DFT results

- HfRhAu2 (P4/mmm): BEEF-vdW electronic density of states near the Fermi level (within about 0.2 eV) 0.944 states/eV per atom, ⟨v_F⟩ 2.424 10⁵ m/s, shear modulus (VRH average) 42.11 GPa, isotropic Young's modulus in the Voigt–Reuss–Hill (VRH) scheme 116.2 GPa, C11 211.9 GPa, C12 132.3 GPa
- Zr2Ti3Ir (R-3m): GGA-PBEsol electronic density of states near the Fermi level (within about 0.2 eV) 1.088 states/eV per atom, shear modulus (VRH average) 57.57 GPa, isotropic Young's modulus in the Voigt–Reuss–Hill (VRH) scheme 152.8 GPa, C11 218.2 GPa, C12 90.45 GPa, C13 114.7 GPa
- Ir2CuZn (P4mm): DFT-LDA electronic density of states near the Fermi level (within about 0.2 eV) 0.751 states/eV per atom, ⟨v_F⟩ 3.655 10⁵ m/s
- Nb2Ru3Co (R-3m): r²SCAN electronic density of states near the Fermi level (within about 0.2 eV) 1.178 states/eV per atom, shear modulus (VRH average) 103.1 GPa, isotropic Young's modulus in the Voigt–Reuss–Hill (VRH) scheme 274.4 GPa, C11 416.8 GPa, C12 231.0 GPa, C13 171.9 GPa
- Zn3Sc2Os (P4/mmm): vdW-DF3-opt1 (remark: doubtful) electronic density of states near the Fermi level (within about 0.2 eV) 0.364 states/eV per atom
- ZnAg (P4/nmm): r²SCAN electronic density of states near the Fermi level (within about 0.2 eV) 0.244 states/eV per atom, polarization-averaged intraband plasma energy 9.071 eV, in-plane Drude plasma frequency 9.103 eV, unscreened plasma frequency along c 9.006 eV, directionally averaged resistivity–mean free path product 8.703 10⁻¹⁶ Ω m², basal-plane ρλ 8.575 10⁻¹⁶ Ω m²
- PtPb2 (Fm-3m): WC electronic density of states near the Fermi level (within about 0.2 eV) 0.509 states/eV per atom, ⟨v_F⟩ 8.654 10⁵ m/s
- CaYSi2 (Amm2): WC electronic density of states near the Fermi level (within about 0.2 eV) 0.569 states/eV per atom, ⟨v_F⟩ 3.413 10⁵ m/s
- Heusler MnPd2Ge (Fm-3m): optPBE-vdW electronic density of states near the Fermi level (within about 0.2 eV) 0.555 states/eV per atom, ⟨v_F⟩ 5.275 10⁵ m/s, spin polarization P close to the Fermi level -3.79 %, maximum local spin moment 3.850 μ_B
- Sr2Ni2Ru2Si3Ge (C2), biaxial ε_∥ = +1.5%, (001) plane: r2SCAN-L electronic density of states near the Fermi level (within about 0.2 eV) 0.397 states/eV per atom, E_strain 4.002 meV/atom, mean in-plane stress σ_∥ (positive = tensile) 2.424 GPa
- Ta8Pd (I4/mmm): GGA-PBEsol electronic density of states near the Fermi level (within about 0.2 eV) 0.749 states/eV per atom, shear modulus (VRH average) 76.57 GPa, isotropic Young's modulus in the Voigt–Reuss–Hill (VRH) scheme 205.0 GPa, C11 301.4 GPa, C12 173.8 GPa, C13 167.0 GPa
- PdPtH6 (R-3), biaxial ε_∥ = -0.8%, (10-10) plane: HSE electronic density of states near the Fermi level (within about 0.2 eV) 0.107 states/eV per atom, E_strain 0.264 meV/atom, mean in-plane stress σ_∥ (positive = tensile) -0.622 GPa
- Ga2AlPSb2 (P3m1), +0.75% [1-100] uniaxial strain: r2SCAN+SOC electronic density of states near the Fermi level (within about 0.2 eV) 0.025 states/eV per atom
- SrAu2 (Fd-3m): MS-PBEl electronic density of states near the Fermi level (within about 0.2 eV) 0.633 states/eV per atom
- GaB4As3Sb2 (R3m): rVV10 electronic density of states near the Fermi level (within about 0.2 eV) 0.193 states/eV per atom
- Zr4SnC2Sb (P-6m2): GGA-PBEsol electronic density of states near the Fermi level (within about 0.2 eV) 0.483 states/eV per atom, shear modulus (VRH average) 71.80 GPa, isotropic Young's modulus in the Voigt–Reuss–Hill (VRH) scheme 184.2 GPa, C11 205.1 GPa, C12 99.89 GPa, C13 105.0 GPa
- Ba2AgCu (R3m), biaxial ε_∥ = -3%, (11-20) plane: BEEF-vdW electronic density of states near the Fermi level (within about 0.2 eV) 0.738 states/eV per atom, ⟨v_F⟩ 3.467 10⁵ m/s, E_strain 6.949 meV/atom, mean in-plane stress σ_∥ (positive = tensile) -0.912 GPa
- Mg6ZnAl (Pm-3): r²SCAN (remark: doubtful) electronic density of states near the Fermi level (within about 0.2 eV) 0.301 states/eV per atom
- Al4NP2Sb (P-4m2), +1.6% biaxial strain in the (110) plane: SOGGA electronic density of states near the Fermi level (within about 0.2 eV) 0.054 states/eV per atom, E_strain 4.132 meV/atom, mean in-plane stress σ_∥ (positive = tensile) 2.164 GPa
- ZrTiSi (I4/mmm), +2.4% biaxial strain parallel to (001), zero out-of-plane strain: v2-sregTM electronic density of states near the Fermi level (within about 0.2 eV) 1.071 states/eV per atom
- HfMoSi (Ima2): HSE electronic density of states near the Fermi level (within about 0.2 eV) 0.384 states/eV per atom
- NbNiSn (P63/mmc): r2SCAN-L electronic density of states near the Fermi level (within about 0.2 eV) 0.821 states/eV per atom
- Sc2Se (I4/mmm), in the Sc2Te lattice: DFT-LDA electronic density of states near the Fermi level (within about 0.2 eV) 0.922 states/eV per atom
- NiB (Cmcm), -3% [010] uniaxial strain: r²SCAN electronic density of states near the Fermi level (within about 0.2 eV) 0.282 states/eV per atom, ⟨v_F⟩ 4.623 10⁵ m/s, E_strain 9.502 meV/atom, σ_uniaxial (tensile > 0) -13.29 GPa
- SrPt2 (Fd-3m): GGA-PBEsol electronic density of states near the Fermi level (within about 0.2 eV) 0.694 states/eV per atom, shear modulus (VRH average) 59.38 GPa, isotropic Young's modulus in the Voigt–Reuss–Hill (VRH) scheme 155.6 GPa, C11 200.0 GPa, C12 105.2 GPa, C44 69.06 GPa
- Si3C (Imm2), in the Ge3C lattice: DFT-LDA electronic density of states near the Fermi level (within about 0.2 eV) 0.103 states/eV per atom
- TiC (P-6m2): HSE electronic density of states near the Fermi level (within about 0.2 eV) 0.111 states/eV per atom
- YZnSn2 (P4/nmm), +1% biaxial strain in the (001) plane: HSE electronic density of states near the Fermi level (within about 0.2 eV) 0.353 states/eV per atom, E_strain 1.307 meV/atom, mean in-plane stress σ_∥ (positive = tensile) 1.222 GPa
- TiV2Ru (F-43m): mBEEF electronic density of states near the Fermi level (within about 0.2 eV) 1.154 states/eV per atom, ⟨v_F⟩ 3.795 10⁵ m/s
- TaRe2MoP4 (P3m1): r²SCAN electronic density of states near the Fermi level (within about 0.2 eV) 0.509 states/eV per atom
- WC-type MoP, sheared by +0.75% between the [11-20] and [1-100] axes: GGA-PBEsol electronic density of states near the Fermi level (within about 0.2 eV) 0.388 states/eV per atom, ⟨v_F⟩ 6.249 10⁵ m/s, polarization-averaged intraband plasma energy 5.550 eV, directionally averaged resistivity–mean free path product 11.00 10⁻¹⁶ Ω m², E_strain 0.292 meV/atom, shear stress 0.871 GPa
- TiTa4 (R-3m), -3.6% biaxial strain in the (0001) plane: DFT-LDA electronic density of states near the Fermi level (within about 0.2 eV) 1.559 states/eV per atom, E_strain 37.79 meV/atom, mean in-plane stress σ_∥ (positive = tensile) -9.751 GPa